Within PBE, Li7SbS2 (space group I41md) is found to have a volume of 17 Å³ per atom.